- Mn2FePtNi2 (P3m1, no. 156): SOGGA volume per atom 12.1 A^3/atom
- SeBr3 (Cm, no. 8), at 2 GPa: r²SCAN+D3(BJ) volume per atom 28.0 A^3/atom